r2SCAN+rVV10 run on OH-terminated amorphous Al2O3 (7.2 OH nm⁻²), band of the O-H stretch of hydrogen-bonded OH bonded to two Al (the lower in wavenumber of 2 such; one mode per cell), 1.1 nm² surface cell (remark: such values missed their lab check in r2SCAN+rVV10; one small patch, and a learned potential made the glass; rough for a hydrogen-bonded group) finished: anharmonic wavenumber (Morse estimate) = 3190 cm-1
r2SCAN+rVV10 run on α-cristobalite SiO2(101) with 4.9 single silanols per nm², band of the O-H stretch of weakly hydrogen-bonded OH bonded to Si (2 modes per cell) at the reacting site after the step O-HfCl3* + O → O-HfOCl2* + Cl (earlier: HfCl4 binds at O-H and loses Cl as HCl), 1.6 nm² cell (remark: such values missed their lab check in r2SCAN+rVV10; the product may have lower forms; rough for a hydrogen-bonded group) finished: anharmonic wavenumber (Morse estimate) = 3573 cm-1
r2SCAN+rVV10 run on β-Si3N4(0001) with surface densities of 6.0 nm⁻² for NH2 and 6.0 nm⁻² for NH, band of the antisymmetric N-H stretch of hydrogen-bonded NH2 bonded to Hf and Si (one mode per cell) at the reacting site before the step N-HfCl3* + N2H4 → N-HfCl2(NHNH2)* + HCl (earlier: HfCl4 binds at N-H and loses Cl as HCl), 1.5 nm² surface cell (remark: such values missed their lab check in r2SCAN+rVV10; rough for a hydrogen-bonded group) finished: anharmonic wavenumber (Morse estimate) = 3301 cm-1
r2SCAN+rVV10 run on hydroxyl-terminated monoclinic HfO2(-111) with 2.3 terminal and 2.3 bridged OH per nm², band of the O-H stretch of hydrogen-bonded OH bonded to two Hf (one mode per cell) at the reacting site after the step O-H* + SiH3(NSi2H6) → O-SiH3* + disilazane, 1.3 nm² surface cell (remark: such values missed their lab check in r2SCAN+rVV10; the product may have lower forms; rough for a hydrogen-bonded group) finished: anharmonic wavenumber (Morse estimate) = 2956 cm-1
r2SCAN+rVV10 run on hydroxylated bixbyite In2O3(111) slab carrying 3.4 bridge-bonded OH per nm², band of the O-H stretch of hydrogen-bonded OH bonded to three In (one mode per cell) at the reacting site after the step O-H* + HfCl4 → O-HfCl3* + HCl, 1.8 nm² surface cell (remark: such values missed their lab check in r2SCAN+rVV10; the product may have lower forms; rough for a hydrogen-bonded group) finished: anharmonic wavenumber (Morse estimate) = 3345 cm-1